Simulation summary

HSE06+D3(BJ) gives tellurium-site antimony (Sb_Te) (site 1 of 2) in In4Te2SeS (space group R3m) (substitution level 1/8) (remark: doubtful: the cell isn't fully relaxed) a ΔE_sub of 1.63 eV.
HSE06+D3(BJ) predicts that gallium-site cadmium (Cd_Ga) in GaS (space group R-3m) (substitution level 1/14) (remark: doubtful: it includes the strain energy of another functional's geometry) has a ΔE_sub of 1.63 eV.
vdW-DF-cx gives niobium-site iron (Fe_Nb) in TaNbMo2S8 (space group Pmm2) (substitution level 1/4) (remark: doubtful: it includes the strain energy of another functional's geometry) a ΔE_sub of 1.42 eV.
r²SCAN+rVV10 gives phosphorus-site silicon (Si_P) in H3Sn2PCO3Cl2 (space group P-1) (substitution level 1/4) (remark: doubtful: it includes the strain energy of another functional's geometry) a ΔE_sub of 1.05 eV.
MACE-MPA-0 (machine-learned potential) predicts that lutetium-site tin (Sn_Lu) in Lu2Si2O7 (space group C2/m) (substitution level 1/6) has a ΔE_sub of 6.70 eV.
PET-OMat-S (machine-learned potential) predicts that tin-site cadmium (Cd_Sn) (4-fold site) in Ru3Sn7 (space group Im-3m) (substitution level 1/28) has a ΔE_sub of 0.79 eV.
OFR2 predicts that Li substituting for Cu in Cu2Al3 (space group P-3m1) (1 in 12) (remark: doubtful: it includes the strain energy of another functional's geometry) has a ΔE_sub of 0.66 eV.
PBEsol predicts that silicon-site tin (Sn_Si) in stannite-type Cu2ZnSiTe4 (substitution level 1/4) has a ΔE_sub of -0.17 eV.
HSE06 gives titanium-site tungsten (W_Ti) (site 2 of 3) in Ti10Ga6N (space group P-31m) (substitution level 1/20) (remark: doubtful: it includes the strain energy of another functional's geometry) a ΔE_sub of 0.70 eV.
HSE06 predicts that Ga substituting for In in Ag2In2Se3Te (space group C2) (1 in 8) has a ΔE_sub of -0.02 eV.
HSE06+D3(BJ) gives arsenic-site bismuth (Bi_As) in InAsS3 (space group Pnma) (substitution level 1/8) (remark: doubtful: it includes the strain energy of another functional's geometry) a ΔE_sub of -0.99 eV.
GAM predicts that germanium-site carbon (C_Ge) (next to 3 Si and 1 Sn) in SnGe2Si5 (space group Pm) (substitution level 1/8) (remark: doubtful: it includes the strain energy of another functional's geometry) has a ΔE_sub of 1.91 eV.
PET-OMat-S (machine-learned potential) predicts that tellurium-site antimony (Sb_Te) (site 2 of 2) in LaY2In3Te6 (space group C2/m) (substitution level 1/18) has a ΔE_sub of 1.25 eV.
PBEsol predicts that tellurium-site arsenic (As_Te) (site 2 of 6) in a sheet of Bi5SbS3Te6 (substitution level 1/12) has a ΔE_sub of 1.11 eV.
r²SCAN+SOC gives Si substituting for As (site 2 of 3) in Ga6As5Sb (space group Pmm2) (1 in 20) (remark: doubtful: it includes the strain energy of another functional's geometry) a ΔE_sub of 1.29 eV.
WC gives rhodium-site iridium (Ir_Rh) in InRhF6 (space group R-3) (substitution level 1/4) (remark: doubtful: it includes the strain energy of another functional's geometry) a ΔE_sub of 0.80 eV.
optB88-vdW gives indium-site lead (Pb_In) (site 2 of 4) in In4NAs3 (space group P21) (substitution level 1/16) (remark: doubtful: it includes the strain energy of another functional's geometry) a ΔE_sub of 0.31 eV.
HSE06 predicts that gallium-site boron (B_Ga) (site 4 of 4) in Ga4Al3N7 (space group Cm) (substitution level 1/8) (remark: doubtful: it includes the strain energy of another functional's geometry) has a ΔE_sub of 0.36 eV.
MS-PBEl gives As substituting for Pt in PtIn2 (space group Fm-3m) (1 in 8) (remark: doubtful: it includes the strain energy of another functional's geometry) a ΔE_sub of 0.95 eV.
PBEsol gives vanadium-site titanium (Ti_V) in Cu3Au-type VIr3 (substitution level 1/8) a ΔE_sub of -1.09 eV.
r2SCAN predicts that selenium-site arsenic (As_Se) in CsGaSe2 (space group C2/c) (substitution level 1/16) has a ΔE_sub of 2.08 eV.
rVV10 predicts that V substituting for Ta in ZrTaS2Te2 (space group P3m1) (1 in 4) has a ΔE_sub of -0.19 eV.
PET-MAD-S 1.6 (machine-learned potential) gives rhodium-site antimony (Sb_Rh) in CsCl-type RhIn (space group Pm-3m) (substitution level 1/16) a ΔE_sub of 3.10 eV.
PBEsol predicts that gallium-site tin (Sn_Ga) in AgCu2GaS4 (space group I-42m) (substitution level 1/4) has a ΔE_sub of 0.42 eV.
HSE06 gives silicon-site carbon (C_Si) (site 7 of 10) in SnGe3Si10 (space group R3m) (substitution level 1/30) a ΔE_sub of 1.88 eV.
PBEsol predicts that Al substituting for Ga (3-fold site) in Ba4SrInGa5 (space group P-6m2) (1 in 20) has a ΔE_sub of 0.43 eV.
r²SCAN+D3(BJ) predicts that Sn substituting for Cu in CuAlTe2 (space group I-42d) (1 in 10) (remark: doubtful: it includes the strain energy of another functional's geometry) has a ΔE_sub of 2.74 eV.
SevenNet-0 (machine-learned potential) gives silicon-site sodium (Na_Si) in zircon-type ZrSiO4 (substitution level 1/6) a ΔE_sub of 10.77 eV.
SOGGA gives barium-site cesium (Cs_Ba) (site 1 of 2) in BaTiO3 (space group C2221) (substitution level 1/6) (remark: doubtful: it includes the strain energy of another functional's geometry) a ΔE_sub of 5.35 eV.
PBEsol predicts that gallium-site germanium (Ge_Ga) in Ga3VO7 (space group R3m) (substitution level 1/9) has a ΔE_sub of 1.87 eV.
HSE06 predicts that silver-site lithium (Li_Ag) in AgCu7 (space group Cmmm) (substitution level 1/4) (remark: doubtful: it includes the strain energy of another functional's geometry) has a ΔE_sub of -0.40 eV.
r²SCAN+rVV10 gives iridium-site manganese (Mn_Ir) (site 2 of 2) in Zr2CrIr2CuAl2 (space group P-4m2) (substitution level 1/8) (remark: doubtful: it includes the strain energy of another functional's geometry) a ΔE_sub of 2.21 eV.